First-principles data

[DFT-LDA] Al2GaScO6 (R3): computed band gap = 4.67 eV
[HSE06@PBE] In2PI (P-6m2), at 1 GPa: computed band gap = 0.68 eV
[GW (G₀W₀@PBE)] wurtzite aluminium phosphide (P63mc), at 1 GPa: computed band gap = 2.77 eV [measured: AlP (zincblende, F-43m) at ambient pressure: band gap = 2.42 eV (300 K, indirect)]
[rVV10] MoSTe (P3m1), +1% equibiaxial strain in (0001): computed band gap = 0.00 eV
[WC] SnGeSi2O8 (Cmm2), uniaxial strain ∥ [100]: +3.6%: computed band gap = 1.96 eV
[HSE06@PBE] GeSiO4 (C2): computed band gap = 6.08 eV
[HSE06@PBE] lithium hydrogen sulfide (LiHS) (Pcca): computed band gap = 4.59 eV
[DFT (PBE)] Pt2Fe3Re3 (Amm2): computed band gap = 0.00 eV
[AM05] zinc blende indium(III) arsenide, +2% equibiaxial strain in (110): computed band gap = 0.00 eV [measured: unstrained InAs (F-43m): band gap = 0.35 eV (bulk)]
[HSE06 hybrid DFT] Ga2NP (P-4m2): computed band gap = 0.34 eV
[HSE06@PBE] HfSn2GeSi2N8 (Pm), +1.6% equibiaxial strain in (001): computed band gap = 2.90 eV
[DFT (PBEsol)] Si8C3Ge5 (Cm), (001) in-plane biaxial strain of +2.4%, no out-of-plane cell relaxation: computed band gap = 0.00 eV
[DFT (PBE)] AlScLa2O6 (I4/m), (001) in-plane biaxial strain of +1.6%, no out-of-plane cell relaxation: computed band gap = 3.63 eV
[DFT (PBE)] TiZrHfN3 (P3m1), +1% equibiaxial strain in (0001): computed band gap = 0.00 eV
[DFT (PBE)] SnZn3MgO6 (R3m), uniaxial strain ∥ [1-100]: -0.5%: computed band gap = 0.17 eV
[DFT (PBE)] Na2PtH4 (I4/mmm), -1.5% biaxial strain in the (100) plane: computed band gap = 2.17 eV